HSE06 run on SrGeSi₅N₈ [Cm, No. 8] finished: ΔEf = -1.07 eV/atom
PBEsol run on Ti5Ge4 [Pnma] finished: ΔEf = -0.77 eV/atom
r²SCAN run on YCu₄Au [F4̄3m, No. 216] finished: ΔEf = -0.34 eV/atom
r²SCAN run on Ba2Bi2O5 [P-3] finished: ΔEf = -2.02 eV/atom
r²SCAN run on KSrSc₆Au₈Ge₈ [P3, No. 143] finished: ΔEf = -0.67 eV/atom
r²SCAN+U run on Co₇Au₉O₁₆ [C2/m, No. 12], no spin finished: ΔEf = -0.71 eV/atom
r²SCAN+U+rVV10 run on Ba₄Ti₂O₇(O₂) [P4/mmm, No. 123] finished: ΔEf = -3.11 eV/atom
r²SCAN run on Sc₂Zr₂GeS₈ [C2/m, No. 12] finished: ΔEf = -1.67 eV/atom
r²SCAN+U run on Ni₈CrGe₇Te₈O₄₈ [C2, No. 5] finished: ΔEf = -1.42 eV/atom
r²SCAN run on In₈W₇Se₁₅S₇ [R3, No. 146] finished: ΔEf = -0.70 eV/atom
r²SCAN run on Li₃Sb₂(PO₄)₃ [P2₁/c, No. 14] finished: ΔEf = -2.21 eV/atom
r²SCAN run on Na₃CuTe₂ [Ibam, No. 72] finished: ΔEf = -0.75 eV/atom
r²SCAN run on Ag₇(SeO₃)₄ [P1, No. 1] finished: ΔEf = -0.54 eV/atom
r²SCAN+rVV10 run on CaHgTe₂ [Pa3̄, No. 205] finished: ΔEf = -0.94 eV/atom
r²SCAN+rVV10 run on Y₂Si₂O₇ [C2/c, No. 15] finished: ΔEf = -3.48 eV/atom
PBEsol run on orthorhombic LaScO₃ [Pnma, No. 62] finished: ΔEf = -3.61 eV/atom